Calculations on a silicon dopant on an yttrium site paired with a zirconium dopant on an yttrium site (Si(Y)–Zr(Y)) in C-type yttrium(III) oxide (charge 0, C1 symmetry, local vibrational mode: the highest of 3) with r²SCAN (remark: its lab check passed, but had no case like this) yield a harmonic vibrational frequency shift on substituting ³⁰Si for the defect's ²⁸Si of -10.0 1/cm and a change in harmonic vibrational frequency on ¹⁸O labelling of one ¹⁶O lying 1.70 Å from the Si of the defect of -12.6 1/cm. Calculations on the band of the Ge-H stretch of GeH bonded to three Ge (the higher in wavenumber of 2 such; 2 modes per cell) at the reacting site after the step Ge-H* + SiMe3(NMe2) → Ge-SiMe3* + HNMe2 on Ge(111) slab with a single H atom adsorbed on every top-layer atom (1.2 nm² surface cell) with GGA-PBEsol (remark: the product may have lower forms) yield a mean length of the bonds involved in the stretch of 1.552 angstrom. Calculations on hydrogen hopping between interstitial positions in hafnium diboride [P6/mmm] (tunneling neglected, along the fastest diffusion direction, which lies in the (001) plane) with RPBE + harmonic transition-state theory on rescaled r2SCAN geometries and vibrations (remark: not checked against measurements) yield a log10 of the diffusion coefficient in m²/s at 100 °C of -14.0, a log10 of the diffusion coefficient in m²/s at 400 °C of -10.8, a log10 of the diffusion coefficient in m²/s at 800 °C of -9.3, a diffusion E_a (local Arrhenius slope, 400 °C) of 0.53 eV and a log10 of the diffusion pre-exponential factor D_0 (m²/s) at 400 °C of -6.8. Calculations on an extra Zn atom in amorphous La2Si2O7 (charge 0, mean over cells' lowest sites) with r²SCAN (remark: not checked against measurements; a learned potential made the glass) yield a formation energy in the Zn-rich limit (bulk Zn reference) of 1.67 eV and an E_sol (ref. free Zn atom) of 0.20 eV. Calculations on interstitial O atom in the vicinity of the a-Al2O3/a-InGa3Zn2O8 interface (within amorphous InGa3Zn2O8, 0.2 Å off interface 1, attached to 1 O in charge state q = +2, to 2 Ga and 2 Zn in charge state q = -2) with HSE (remark: one site in one model; the glass itself may hold the carrier; the defect moves or rebonds away from this site; its depth differs with its charge; this method missed its lab check; includes rebonding) yield a mass-weighted displacement ΔQ between charge states 0 and -2 of 20.9 amu^½ Å. Calculations on the reaction AlH(N(CH3)2)2* → AlH(N(CH3)2)* + N(CH3)2* on Al/Cu-terminated θ-CuAl2(101) with r2SCAN+rVV10//rev-vdW-DF2 (remark: this method puts whole depositions too far uphill) yield a reaction energy E_rxn, non-interacting separate adsorbates of 0.02 eV. Calculations on P trapped at a vacancy of Ni in Ni3Al [Pm-3m] with RPBE on rescaled r2SCAN geometries (remark: not checked against measurements; run without spin, though r2SCAN would give the crystal moments) yield a log₁₀(N_vac/N_host) for a trapped P fraction of 0.5 at T = 100 °C of -37.2, a log₁₀(N_vac/N_host) for a trapped P fraction of 0.5 at T = 400 °C of -21.2 and a log₁₀(N_vac/N_host) for a trapped P fraction of 0.5 at T = 800 °C of -13.9. Calculations on the conversion of adsorbed MoI2 and adsorbed hydrogen into adsorbed MoI and adsorbed HI on Mo(111) with harmonic transition-state theory on rev-vdW-DF2 (remark: this method missed its lab check on barriers) yield a log10 k_fwd (s⁻¹ per site, unit coverages) at 200 °C of -12.9, a log10 k_fwd (s⁻¹ per site, unit coverages) at 300 °C of -8.4, a log10 k_fwd (s⁻¹ per site, unit coverages) at 400 °C of -5.2 and a log10 of the backward rate constant in site⁻¹ s⁻¹ at 300 °C and unit coverages of 12.4. Calculations on the reaction O-GaEt2* + O3 → O-GaEt(CH2CH2-OOOH)* (oxidant's insertion; following O-H* + GaEt3 → O-GaEt2* + C2H6; the grafted Ga is bonded to one O and one OH of the surface) on SiO2(101) surface (α-cristobalite) bearing 4.9 OH/nm² as single silanols (1.63 nm² supercell) with transition-state theory on rev-vdW-DF2//r2SCAN+rVV10 (remark: not checked against measurements; a higher saddle may lie on the way; a lower path may exist; its electronic state is in doubt; one determinant describes ozone poorly) yield a log10 of the rate in s⁻¹ per unoccupied site for gas-phase reactant at 1 Torr crossing the barrier at 200 °C of 4.3, a log10 of the rate in s⁻¹ per unoccupied site for gas-phase reactant at 1 Torr crossing the barrier at 300 °C of 3.9 and a log10 of the rate in s⁻¹ per unoccupied site for gas-phase reactant at 1 Torr crossing the barrier at 400 °C of 3.6. With DFT-LDA, we obtain for ZrO2 with the monoclinic P21/c structure, Er acceptors on 6.25% of the cation sublattice, O-site vacancies (1.56%) providing charge compensation (on a (111) polar-phase template at +2% epitaxial strain, in its own energetically favored orientation, one Zr30Er2O63 quasirandom configuration) (remark: not checked against measurements) an energy relative to the polar orthorhombic Pca2_1 film of -2.1 meV per formula unit. With r²SCAN, we obtain for an O atom (neighbours Ga at 1.88 Å (which has 4 O), Ga at 1.97 Å (2 O), In at 2.12 Å (5 O), Zn at 2.31 Å (4 O); 2.64 Å from the defect) at an O vacancy holding one H (charge 0; as H on metal; the missing O was bonded to 1 In, 1 Ga and 1 Zn; nearest metals Ga at 2.1 Å, Zn at 2.2 Å, In at 2.5 Å, Zn at 3.0 Å and Zn at 3.5 Å) in amorphous oxide with a metal composition of In:Ga:Zn = 4:2:3 (remark: a learned potential made the glass; it may ionize in a larger cell; this form is never the stable one in HSE06) an atomic s spin population ρ_s in the PAW sphere of 0.004 electrons and a p contribution to the atom's net spin in its projector augmented-wave (PAW) sphere of 0.045 electrons. Calculations on a Ga atom (bonded to 5 O; 2.82 Å from the defect) at interstitial H (charge +1; as a hydroxyl; nearest metals Ga at 2.4 Å, Ga at 2.6 Å, In at 2.7 Å, Ga at 2.8 Å and Ga at 3.0 Å) in amorphous oxide with a metal composition of In:Ga:Zn = 2:3:1 with LAK on r2SCAN geometries (remark: such values missed their lab check; a learned potential made the glass) yield a ⁷¹Ga quadrupole coupling constant (C_Q) of 10.6 MHz. With r²SCAN, we obtain for an O atom (neighbours Ga at 1.84 Å (which has 4 O), Ga at 1.84 Å (3 O), Ga at 2.06 Å (6 O); 3.72 Å from the defect) at an O vacancy holding one H (charge 0; as H on metal; the missing O was bonded to 1 In and 2 Ga; nearest metals Ga at 2.0 Å, Ga at 2.3 Å, In at 2.4 Å, In at 2.7 Å and In at 3.5 Å) in amorphous In-Ga oxide (In:Ga = 1:1) (remark: a learned potential made the glass; this form is never the stable one in HSE06) an atomic s spin population ρ_s in the PAW sphere of 0.005 electrons and a p contribution to the atom's net spin in its projector augmented-wave (PAW) sphere of 0.076 electrons. With ωB97M-V/C-PCM//B3LYP-D4, we obtain for the water-phase oxidation of Ge-H in the SiGe model cluster GeH(SiH3)2-H by H2O2 with HCl (concerted oxidation pathway, 3 extra explicit waters, 1 mol L⁻¹ pre-associated etchant) (remark: this method missed its lab check; B3LYP-D4 and ωB97M-V disagree, so the saddle may be misplaced; ωB97M-V's barriers for Ge and SiGe are far above those from measured etch rates) a maximum Gibbs energy rise from the reactants or any minimum to a later transition state at 25 °C of 131.8 kJ mol⁻¹ and a log10 of the Eyring rate constant per bond (s⁻¹) at 25 °C and 1 M preassociated etchant of -10.3. Calculations on a germanium dopant on a phosphorus site (Ge(P)) in ordered Ga0.75Al0.25P [P-43m] (ordered alloy, chemical potentials referenced to the elemental phases) with HSE (remark: not checked against measurements) yield a defect formation enthalpy with the Fermi energy at midgap of 1.70 eV, a favoured charge state with the Fermi energy at the middle of the band gap of -1 e, a ΔE_f(q = +1) with the Fermi energy at the VBM of 2.20 eV, a ΔE_f(q = 0) with the Fermi energy at the VBM of 2.36 eV and a ΔE_f(q = -1) with the Fermi energy at the VBM of 2.84 eV. Calculations on Zn2SnO4 (P4122) with a 1.56% Cl fraction on the O sublattice (7.7×10²⁰ cm⁻³) (periodic array of neutral dopants, site beside 3 Zn and 1 Sn, at the undoped r2SCAN lattice, no spin-orbit coupling) with r²SCAN (remark: not checked against measurements) yield a no. of mobile electrons per dopant atom of 1. With ωB97M-V/SMD//B3LYP-D4 with no outer waters, we obtain for aqueous [Ce(C6H5O7)(H2O)5]⁺ (dodecahedral, singlet, ligand bound by 1 alcohol O and 2 carboxyl O, protonated at carboxyl O; ligand, in any protonation state: citrate) a bond order (Wiberg) of Ce with the ligand's alcohol O of 1.20, a smallest Ce–O_carboxyl WBI of 0.51, a highest Ce–O(carboxyl) Wiberg bond order of 0.69, a minimum cerium–water Wiberg bond index of 0.34 and a maximum cerium–water bond order (Wiberg) of 0.37. With r2SCAN molecular dynamics, we obtain for the recoil ejection of P from the surface of bare (110)-oriented InP surface (one trajectory, P atom with 3 P-In bonds to the surface, 0.01 Å down from the highest atom, given 7.278 eV at 25° from the outward surface normal, random unshadowed azimuth, cell area 1.47 nm², T = 0 K) an instantaneous E_k of P in the surface-normal direction at 9.49 fs of 5.31 eV, an instantaneous E_k of P in the surface-normal direction at 18.42 fs of 4.15 eV, an instantaneous E_k of P in the surface-normal direction at 28.58 fs of 2.91 eV, an instantaneous E_k of P in the surface-normal direction at 42.19 fs of 1.93 eV, an instantaneous E_k of P in the surface-normal direction at 57.36 fs of 1.22 eV and an instantaneous E_k of P in the surface-normal direction at 79.19 fs of 0.62 eV. Calculations on the copper interstitial (Cu(i)) in magnesia [Fm-3m] (q = +2, 1 unpaired spin, without phonon-carrier scattering) with PBEsol (partly with r2SCAN force constants) + T-matrix and Boltzmann transport (remark: the same calculation in r2SCAN missed its lab check on dopants that give free carriers; the defect's scattering is probably a little low; leaves out scattering by the defect's spin or reorientation; may not be converged in the phonon mesh; rough, as an atom is too loosely held to be harmonic; sensitive to a small gap between the defect's levels) yield a κ_ph (T = 300 K, n_def = 1 × 10¹⁷ cm⁻³) of 54.1 W/mK, a phononic thermal conductivity at room temperature with 1 × 10¹⁸ defects per cubic centimeter of 53.5 W/mK, a lattice thermal conductivity κ_l (300 K, 1e19 defects/cm³) of 48.7 W/mK, a lattice thermal conductivity at room temperature for a defect concentration of 1 × 10²⁰ cm⁻³ of 29.9 W/mK and a lattice thermal conductivity at room temperature for a defect concentration of 1 × 10²¹ cm⁻³ of 9.14 W/mK. With r2SCAN+rVV10, we obtain for one HF molecule in glassy SiO_x at x = 1.75 (Si40O70 structural model) (lowest-energy interstitial site of one cell, centre 2.53 Å from the nearest pristine host atom, shortest contact with the host H···O 1.64 Å, static configuration) (remark: the glass is a bond-switching model) a maximum guest harmonic frequency in the frozen-host approximation of 3470 1/cm, a 2nd highest harmonic normal-mode frequency of the gas species with the glass network fixed of 800 1/cm, a rigid-host harmonic frequency ω of guest mode 3 (in descending order of frequency) of 670 1/cm, a 4th highest guest harmonic frequency in the frozen-host approximation of 200 1/cm, a 5th highest guest harmonic frequency in the frozen-host approximation of 100 1/cm and a 6th highest guest harmonic frequency in the frozen-host approximation of 70 1/cm. With r²SCAN, we obtain for Si on C's site at the 90° Shockley partial in carbon [Fd-3m] (Burgers vector 1/6⟨112⟩, line along ⟨110⟩, glide plane (111), core structure: glide set, with the double-period reconstruction, one defect per 10.1 Å of line) a nearest-neighbour distance of Si in the bulk, charge state 0 of 1.72 angstrom, a Löwdin charge of Si in the bulk, charge state 0 of 1.27 e and a relaxation volume in the bulk, charge state 0 of 9.0 Å³. Calculations on AlN (wurtzite, anion-site occupancy: C 4.17%, O 4.17%) (stress-free conditions, Al48C2N44O2 computational cell, concerted polarization reversal of the whole cell via the layered hexagonal geometry) with GGA-PBEsol (remark: not checked against measurements) yield a polarisation switching barrier of 176.0 meV per formula unit, an energy difference between the reversed and initial states at fixed dopant positions of 0.0 meV per formula unit and a half the switched polarization along c of 132.6 μC cm⁻². With GGA-PBEsol, we obtain for Si diffusion along the Σ11 (332)[1-10] symmetric tilt grain boundary in fcc Al (remark: the same calculation in r2SCAN missed its lab check) an energy of the segregated solute minus that at its most stable site in bulk Al of -0.25 eV. With r2SCAN molecular dynamics, we obtain for the recoil ejection of OH from the surface of initially bare amorphous HfO2, then with 2.5 HF per nm² added (OH with 3 O-Hf bonds to the surface given a translational kick straight out along the normal, its O starting 1.76 Å under the highest atom, in a 1.19 nm² cell at 0 K) (remark: not checked against measurements; a learned potential made the glass) an outward E_kin of OH after escape (estimate for 8.592 eV recoil) of 0.42 eV and an outward E_kin of OH after escape (estimate for 9.161 eV recoil) of 1.09 eV.